DFT-r2SCAN gives NH4GaSiO4 (Pna21, no. 33) a formation energy per atom of -1.59 eV per atom.

DFT-r2SCAN predicts that ZnCu4Y (P-6m2, no. 187) has a formation energy per atom of -0.22 eV per atom.

r2SCAN+rVV10 predicts that Ag3CuMg4Sb4 (I-4c2, no. 120) has a formation energy per atom of -0.25 eV per atom.

DFT-r2SCAN gives NaGeSi2As3 (P63, no. 173) a formation energy per atom of -0.05 eV per atom.